Calculated properties

RPBE + harmonic transition-state theory on rescaled r2SCAN geometries and vibrations run on cubic AlOs (Pm-3m, No. 221), diffusion of interstitial I, resting state: I_Al + kicked-out Al (remark: not checked against measurements; the lowest interstitial has a host atom off its site, which may take a high barrier to reach; the small cell strains the interstitial, raising its energy; the small cell strains the saddle, raising its energy; one saddle of the network is mostly a move of host atoms, with an assumed prefactor; most of the impurity would be trapped at vacancies, so a measured diffusivity would be lower; reaching this path from the most stable site may cost more) finished: log10 of the diffusion coefficient in m²/s at 100 °C = -19.8, log10 of the diffusion coefficient in m²/s at 400 °C = -14.3, log10 of the diffusion coefficient in m²/s at 800 °C = -11.8, effective activation energy of diffusivity, −kB d(ln D)/d(1/T), at 400 °C = 0.91 eV, log₁₀[D₀/(m² s⁻¹)] at 400 °C = -7.5
CCSD(T)//ωB97X-D3(BJ) run on the gas-phase dissociative ionization e⁻ + Si(NH2)(OMe)3 → Si(OMe)3⁺ + NH2 + 2 e⁻ (remark: not checked against measurements) finished: reaction threshold energy from thermochemistry at 0 K = 10.99 eV
ωB97M-V/SMD//B3LYP-D4 run on HF-mediated In–P bond scission in the InP model cluster In(OH)2(H2O)-PH2 in water, microsolvated with 1 extra explicit H₂O, c(etchant) = 1 mol L⁻¹, new group adds to the metal first (remark: this method missed its lab check; includes the metal's uptake of water; the metal may hold too few waters) finished: electronic energy of the exit-channel complex relative to the separated-reactant asymptote = -32.7 kJ mol⁻¹
transition-state theory with Eckart tunneling on CCSD(T)//ωB97X-D3(BJ) run on gas-phase reaction B(CH3)(NH2)2 + NH3 → B(NH2)3 + CH4 (remark: the same calculation in ωB97M-V missed its lab check on rates) finished: log10 of the high-pressure-limit rate constant (cm³ molecule⁻¹ s⁻¹) at 100 °C = -42.0, log10 of the high-pressure-limit rate constant (cm³ molecule⁻¹ s⁻¹) at 200 °C = -36.1, log10 of the high-pressure-limit rate constant (cm³ molecule⁻¹ s⁻¹) at 300 °C = -32.1, log10 of the high-pressure-limit rate constant (cm³ molecule⁻¹ s⁻¹) at 400 °C = -29.2